Calculated properties

Crystal	System	Method	Remark	Result
α-MoO3(010) following HBr adsorption on the bare surface to θ = 10.8 nm⁻²	1.29 nm² surface cell	r²SCAN+rVV10	a rebuilt layer, which a real surface needn't reach; from a provisional projection; the slab may be too thin	average ICOHP of the intact Mo–O back bonds before surface modification (lifted surface Mo bonded to 3 added Br) -2.73 eV; average ICOHP(Mo–O) after modification over the back bonds that remain intact for a lifted surface Mo bound to 3 added Br -10.23 eV
homogeneous gas reaction SiHCl3 + GeH3 → SiHCl2 + GeH3Cl (abstraction route)	-	r²SCAN-D4//ωB97X-D3(BJ)	the same calculation in ωB97M-V missed its lab check on activation energies	enthalpic barrier at 298 K from infinitely separated reactants along the doublet reaction path 67.8 kJ/mol